cubic NaCaCdP (space group F4̄3m, #216) by PET-OMAD-S (machine-learned potential) => ΔH_f -0.39 eV atom⁻¹
trigonal SiP (space group P3̄m1, #164), biaxial ε_∥ = -1%, (0001) plane by PET-OMat-S+D3(BJ) (machine-learned potential) => strain energy 2.222 meV/atom, ⟨σ_∥⟩ (tension positive) -1.930 GPa